Task: estimate the DFT (r2SCAN) result for a Ga atom (with a share of the trapped electrons; neighbours O at 1.87, 1.92 and 1.94 Å; nearest metal Ga at 2.46 Å; 4.96 Å from the defect) at interstitial H (charge -1; as a hydroxyl; nearest metals Zn at 2.4 Å, Zn at 2.5 Å, Ga at 2.6 Å, Ga at 2.8 Å and Zn at 3.0 Å) in amorphous oxide of Ga and Zn in the atomic ratio 1:1 (remark: a learned potential made the glass; metals trap two of the electrons; includes a lasting rearrangement of the glass).
Answer: excess s-electron population in the atomic sphere over that of the same atom in the absence of the defect 0.09

Task: estimate the ωB97M-V/SMD//B3LYP-D4 with no outer waters result for [Pt(NH3)2(OH)4](aq) (singlet state, octahedral geometry).
Answer: intrinsic atomic orbital partial charge on platinum 1.67 e, average net charge per ammonia ligand from IAO population analysis 0.32 e, average net charge per OH⁻ ligand from IAO population analysis -0.58 e and intrinsic atomic orbital (IAO) charge of the most positive hydrogen 0.379 e

Q: What does ωB97X-D3(BJ) give for the gas-phase abstraction Cu(P(CH3)3)(acac) + H → Cu(CH3C(O)CHC(CH2)O)(P(CH3)3) + H2 (acac: acetylacetonate)?
A: The change in entropy from reactants to products at 298 K and 1 bar is 18.2 J/(mol K) and the ΣZPE(products) − ΣZPE(reactants) is -8.8 kJ/mol.

Task: estimate the binary-encounter-Bethe (BEB) theory on G0W0 levels//ωB97X-D3(BJ) result for gaseous Mg(OAc) (name: (acetato)magnesium) (remark: not checked against measurements).
Answer: electron-impact ionization rate constant (Maxwellian EEDF, Te = 2 eV) 8.5e-16 m³/s, electron-impact ionization rate constant (Maxwellian EEDF, Te = 3 eV) 4.2e-15 m³/s, electron-impact ionization rate constant (Maxwellian EEDF, Te = 5 eV) 1.9e-14 m³/s and electron-impact ionization rate constant (Maxwellian EEDF, Te = 10 eV) 8.2e-14 m³/s

Task: estimate the hybrid DFT (HSE06) result for interstitial O in amorphous Ga-Zn-O with an Ga/Zn atomic ratio of 1/2 (where the defect of charge 0 is a peroxide species, first O coordinated to Ga at 1.86 Å and Zn at 2.09 Å, second to Zn at 1.91 and 2.12 Å) (remark: a learned potential made the glass; not checked against measurements, and a related check on crystals missed; the RPA puts such levels lower in energy; one site in one model).
Answer: Ec − ε(2-/0) 1.38 eV

Task: estimate the rev-vdW-DF2 result for (CH3)3CNH2 adsorbed on Ir(111) precovered with 1.9 hfac per nm² (1.61 nm² cell, hfac: hexafluoroacetylacetonate).
Answer: shortest interfacial N–Ir bond, adsorbate N to surface Ir 2.16 Å, longest carbon-carbon bond length in the adsorbate 1.54 Å and intra-adsorbate C–N bond length 1.52 Å

Task: estimate the r2SCAN on HSE06 geometries result for Mg on Hf's site next to Si on Hf's site in monoclinic HfO2 (space group P21/c) (charge -1, spin 1/2, about C1 symmetry, nucleus: Si with 5 O at 1.67 to 1.84 Å, part of the defect, 1.72 Å from the atom with the most spin) (remark: this charge is never the stable one).
Answer: spin-up minus spin-down electron count in the atom's Voronoi cell -0.004 electrons

Task: estimate the HISS result for carbon on the oxygen site with added hydrogen near the interface of a-HfO2 on a-In2O3 (2.3 Å deep in a-In2O3, measured from interface 1) (remark: one site in one model; one charge is only metastable; the glass itself may hold the carrier; the passivant doesn't stay bonded at the defect; a nearby site is lower; a lower state of another sort isn't counted; includes a wider rearrangement of the stack; an unsure charge correction; its depth differs with its charge; the same calculation in HSE06 missed its lab check).
Answer: (+7/+5) charge transition level above the a-In2O3 VBM 3.54 eV

Task: estimate the r2SCAN+rVV10//rev-vdW-DF2 result for the reaction Rh(EtCp)(cod)* → Rh(cyclo[CH2CH2CHCHCH2CHCHCH])(EtCp)* + H* on Rh(111) precovered with 1.3 (EtCp) per nm² (1.57 nm² cell, cod: 1,5-cyclooctadiene) (remark: the same calculation in rev-vdW-DF2 missed its lab check on clean surfaces' barriers; the slab's lower magnetic state isn't used).
Answer: activation barrier relative to the adsorbed reactant 0.49 eV and transition-state destabilisation relative to the clean surface, both energies referenced to the gas (positive = less stable) 0.21 eV

Q: What does DFT (r2SCAN) give for tungsten impurity atoms dissolved in OsAl (space group Pm-3m) (rich limits from the elemental reference phases or the onset of spontaneous vacancy formation, neglecting secondary compound phases) (remark: this method missed its lab check; may not be converged with the cell's size; this route is in doubt)?
A: The activation energy for Os-vacancy-mediated diffusion at equilibrium under Os-rich conditions, referenced to the most stable site is 5.94 eV and the equilibrium activation energy for diffusion by the Os vacancy mechanism, relative to its most stable site (Al-rich limit) is 3.28 eV.

Task: estimate the r2SCAN+rVV10 result for the band of the symmetric C-H stretch of CH3 bonded to Sn (3 modes per cell) at the reacting site before the step O-SnMe3* + H2O → O-SnMe2(OH)* + CH4 (earlier: SnMe4 binds at O-H and loses Me as CH4) on a-InGaZnO4 (6.9 OH/nm²) (1.2 nm² surface cell) (remark: such values missed their lab check in r2SCAN+rVV10; one small patch, and a learned potential made the glass).
Answer: ω_harm (intensity-weighted mean) 3024 1/cm, Morse estimate of the anharmonic vibrational wave number 2897 1/cm and harmonic frequency with H replaced by D 2165 1/cm

Task: estimate the HISS result for an O vacancy with added H near the interface of amorphous HfO2 on amorphous Al2O3 (0.1 Å into the amorphous Al2O3 from interface 1) (remark: one site in one model; the defect moves or rebonds away from this site; a lower structure may be missing; the passivant doesn't stay bonded at the defect; its depth differs with its charge; not checked against measurements).
Answer: energy required to remove the H atom to a free atom, with the Fermi level at midgap of amorphous HfO2 2.68 eV